InP, B_{P}, 1E20 defects/cc, defect charge -2, free-carrier scattering off
functional: HSE06 (partly with r²SCAN force constants) + T-matrix and Boltzmann transport
remark: the same calculation in r2SCAN missed its lab check on dopants that give free carriers; the defect's scattering is probably a little low
lattice contribution to the thermal conductivity at 200 K: 64.7 W/m·K
lattice contribution to the thermal conductivity at 400 K: 32.8 W/m·K
lattice contribution to the thermal conductivity at 600 K: 21.4 W/m·K

C at the coincidence interface of Ru(0001) with Ti-terminated TiN(111), one solute atom per 1.01 nm², matched at 16:13 surface cells, rotated by 13.9°, TiN strained by 0.3% and 0.3%
functional: GGA-PBEsol
remark: the same calculation in r2SCAN missed its lab check; an idealized interface, with no sites tried inside the TiN; the conductor would break within itself first
change in ideal work of separation per segregant atom, Rice-Wang thermodynamic model, segregant on the TiN fracture surface (negative if embrittling): 0.52 eV

ZnO, As_{Zn}, most stable geometry for each charge state
functional: HSE
remark: not checked against measurements
formation energy change ΔE_form at the VBM for defect charge +3 and a -1.5% hydrostatic change in cell volume: 206 meV
formation energy change ΔE_form at the VBM for defect charge +3 and a +1.5% hydrostatic change in cell volume: -212 meV
ΔE_form (-2% biaxial strain, (001) plane, q = +3, EF at VBM): 373 meV
ΔE_form (+2% biaxial strain, (001) plane, q = +3, EF at VBM): -426 meV
formation energy relative to the unstrained crystal at -1% strain under [100] uniaxial stress, charge +3, Fermi energy at the valence band edge: 105 meV
formation energy relative to the unstrained crystal at +1% strain under [100] uniaxial stress, charge +3, Fermi energy at the valence band edge: -9 meV

gas-phase abstraction Cu(iPr-amd) + OH → Cu(CH3CH(CH2)NC(CH3)NCH(CH3)CH3) + H2O, iPr-amd: N,N'-diisopropylacetamidinate
functional: ωB97X-D3(BJ)
partial atomic charge (Hirshfeld) on Cu in product 1: 0.43 e
length of the newly formed O–H bond in the second product: 0.96 Å
second-product Mayer bond order for the newly created O–H bond: 1.00
Hirshfeld charge on O in the second product: -0.33 e

TiO2 (anatase, 16 f.u.) with Ti partially replaced by 2 Ga and 1 W, lowest-energy arrangement identified, zero stress, space group P-4m2, ideal anatase cell setting with a ≤ b
functional: LDA
remark: the same calculation in r2SCAN+rVV10 missed its lab check
soft-mode frequency along the a axis: 254 cm^-1
soft-mode wavenumber along b: 254 cm^-1
soft-mode frequency ωs in the c direction: 340 cm^-1
soft-mode fraction of the ionic dielectric tensor component ε_ion,aa: 0.43
soft-mode fraction of the ionic dielectric constant along b: 0.43
proportion of the ionic dielectric response along c arising from the soft phonon: 0.53

amorphous InGaZnO_x (In/Ga/Zn molar ratio 2/2/1), Zn atom (bonded to 5 O at 1.97 to 2.30 Å), pristine structure from quench run 4
functional: r²SCAN
remark: such values missed their lab check; a learned potential made the glass
⁶⁷Zn quadrupole coupling C_Q (eQV_zz/h): 18.0 MHz
η (EFG): 0.19

first-order saddle point on the gas-phase potential energy surface for WCl5 + SiF(OSiH3)3 → WCl4F + SiCl(OSiH3)3, doublet path; second reactant: a molecular model of a fluoride; surface modeled: silica
functional: ωB97X-D3(BJ)
W-Cl distance (breaking bond): 2.42 Å
Mayer bond index of the breaking W···Cl bond: 0.68
Si-F distance (breaking bond): 1.85 Å
Mayer bond index of the breaking Si···F bond: 0.55
W···F separation in the nascent bond: 2.07 Å
Mayer bond order between the bond-forming W and F atoms: 0.40

one Br atom on freestanding O-doped porous graphene (one C₆ ring removed, O substituting for the 6 rim atoms), at the transition state for permeation
functional: rev-vdW-DF2 on r²SCAN+rVV10 geometries
total spin moment Ms: 0.83 μB

atomic F adlayer on Si-terminated NiSi2(111), 1.15 nm² surface supercell
functional: rev-vdW-DF2
remark: the surface itself rearranges; may be far too high, as forms that rebuild the surface were set aside
work function for an areal density of 17.4 adsorbates per nm²: 6.95 eV
mean Bader charge per adsorbate at 17.4 per nm²: -0.83 e
work function for an areal density of 18.2 adsorbates per nm²: 6.90 eV
mean Bader charge per adsorbate at 18.2 per nm²: -0.83 e

zinc-blende AlP in F-43m, Fe on Al's site
functional: HSE
Fe–P nearest-neighbour bond length for charge 0: 2.37 Å
Fe displacement from the ideal lattice site, charge state 0: 0.02 Å
Fe–P nearest-neighbour bond length for charge -1: 2.38 Å
Fe displacement from the ideal lattice site, charge state -1: 0.02 Å

the aqueous reaction Si(OH)2(OSiH3)(CH(CH3)2) + H2O → Si(OH)3(CH(CH3)2) + SiH3(OH), undissociated molecules at 1 mol/L in pure water, no explicit solvent
functional: PBE0-D3(BJ)/SMD//B3LYP-D4
remark: checked against only a few measurements
reaction Gibbs energy ΔrG at 25 °C: 7.6 kJ mol⁻¹

atomic Cl adsorbed on Si(100)-(2×1), with one Cl on each dimer atom, coverage 0.85 per nm²
functional: r²SCAN+rVV10
remark: a bond of the surface opens
deformation energy of the surface: 2.58 eV
adsorbate-surface interaction energy E_int at the adsorbed geometry: -4.18 eV
Ec^nl contribution to E_ads: -0.20 eV
change in zero-point vibrational energy on adsorption: 0.04 eV
highest harmonic wavenumber of the adsorbate: 518 cm^-1

TiB2 in P6/mmm, hexagonal, Si_{B}, rich limits from the elemental reference phases or the onset of spontaneous vacancy formation, neglecting secondary compound phases
functional: r²SCAN
remark: not checked against measurements; may not be converged with the cell's size
defect formation energy of dissolved Si, Ti-rich chemical potentials, bulk Si reference: 1.50 eV
defect formation energy of dissolved Si, B-rich chemical potentials, bulk Si reference: 3.18 eV

process CFBr2(g) + e⁻ → CFBr(g) + Br⁺(g) + 2e⁻
functional: B2GP-PLYP-D3(BJ)//ωB97X-D3(BJ)
remark: not checked against measurements
0 K thermochemical threshold energy: 13.64 eV

F-terminated amorphous HfO2 (6.7 F nm⁻²), full inhibitor layer of aniline (bound by aniline → aniline*), 1.19 nm² slab cell, inhibitor loading 3.3 molecules/nm²
functional: transition-state theory on ωB97M-V//r²SCAN+rVV10
remark: r2SCAN+rVV10 missed its lab check on layers' densities and losses; one patch of a glass that a learned potential made; the slab has a lower form
base-10 logarithm of the rate constant for desorption of the intact molecule in s⁻¹ at 150 °C: 5.6
base-10 logarithm of the rate constant for desorption of the intact molecule in s⁻¹ at 250 °C: 7.9
base-10 logarithm of the rate constant for desorption of the intact molecule in s⁻¹ at 350 °C: 9.4
base-10 logarithm of the rate constant for desorption of the intact molecule in s⁻¹ at 450 °C: 10.5

amorphous InGaZnO_x (In/Ga/Zn molar ratio 5/1/6), O atom (bonded to 2 Ga and 1 Zn at 1.83 to 1.95 Å), pristine structure from quench run 2
functional: LAK on r²SCAN geometries
remark: such values missed their lab check; a learned potential made the glass
NQCC C_Q for ¹⁷O: 4.56 MHz

CH2CHC* fragmentation step giving CH2* + CHC* on a CoSi(100) slab with an Co/Si mixed termination
functional: rev-vdW-DF2
C–C distance at the transition state (breaking bond): 2.14 Å
transition-state imaginary-mode wavenumber with immobile slab atoms, sign dropped: 254 cm^-1
net adsorbate charge at the transition state from Bader analysis: -2.26 e
zero-point energy correction to the forward activation energy: -0.11 eV

free-standing θ-Al2O3(001) slab (C2/m) with 7 cation layers, indices based on a 11.8 × 2.9 × 5.6 Å unit cell, bare surfaces
functional: PBEsol on r²SCAN+rVV10 geometries
remark: not checked against measurements
surface energy (mean of both faces): 1.82 J m⁻²
energy relative to the bulk α (corundum, R-3c) phase: 371.4 meV per cation
energy of the crystal that it was cut from relative to the bulk α (corundum, R-3c) phase: 94.7 meV per cation
absolute difference in E_vac between the top and bottom surfaces: 1.66 eV

O atom in an interstitial site of the asymmetric 22° (10 -9 -1 7)/(5 -11 6 7) GB in hcp Ru, number 70 of 136 candidate sites, most stable first, ranked by a machine-learned force field, solute areal density 0.84 nm⁻²
functional: LAK + Landauer transport
remark: the same calculation in r2SCAN missed its lab check on pure metals' clean boundaries
solute-induced increase in specific grain boundary resistance: 0.068 fΩ m²
resistance–area product (RA): 0.732 fΩ m²
R̄ (incident from (10 -9 -1 7) grain): 53.3 %
R̄ (incident from (5 -11 6 7) grain): 54.4 %
specific Landauer conductance (per unit area): 0.7355 ×10¹⁵ S/m²

[Ti(C3H6NO2)(OH)3(H2O)] (solvent: water), distorted octahedral, singlet, ligand bound by 1 amine N and 1 carboxyl O; ligand, in any protonation state: β-alaninate
functional: ωB97M-V/SMD//B3LYP-D4 with no outer waters
partial charge on Ti from IAO population analysis: 1.46 e
intrinsic atomic orbital charge on the β-alaninate ligand: -0.42 e
mean IAO fragment charge per hydroxido ligand: -0.39 e
IAO fragment charge of coordinated H2O: 0.14 e
IAO charge on the most positive H: 0.431 e

β-Si3N4(0001) with 6.0 NH2 and 6.0 NH per nm², Xe atom (no bond to the surface) of reacted XeF2 (split into Xe (with no bond to the surface), F (with no bond to the surface) and F (on Si)), coverage 0.67 per nm²
functional: r²SCAN on r²SCAN+rVV10 geometries
remark: other products may be lower
Q_Bader of Xe (ground state): 0.01 e
QTAIM charge of Xe in the presence of the core hole, including the hole's charge: 0.96 e
Bader electrons gained by the adsorbate upon core-hole creation (overestimates the charge transfer): 0.06

Ta45Si30N25 in amorphous form, rapidly cooled from the liquid state
functional: GGA-PBEsol
remark: a learned potential made the glass
mass density ρ: 11.1 g/cm3

reduced-density amorphous InGaZnO4 (ρ = 5.53 g cm⁻³), In atom (with a share of the trapped electrons; neighbours O at 2.14, 2.21, 2.24 and 2.36 Å; nearest metal Ga at 2.80 Å; 1.82 Å from the defect) at an O vacancy (charge 0; the missing O was bonded to 1 In, 1 Ga and 1 Zn; nearest metals Ga at 1.6 Å, In at 1.8 Å, Zn at 1.9 Å, Zn at 3.1 Å and Zn at 3.1 Å)
functional: r²SCAN
remark: a learned potential made the glass; includes a lasting rearrangement of the glass
ns(defect) − ns(no defect) within the same atom's sphere: 0.13

monolayer In2Se3 with the α-In2Se3-type structure, biaxial strain of +1%, optimized from a polar starting geometry, lower metal four-coordinate and upper metal six-coordinate
functional: LDA
remark: not checked against measurements
VBM energy with the top-side vacuum level set to zero: -6.547 eV
CBM vs. vacuum (top surface): -5.825 eV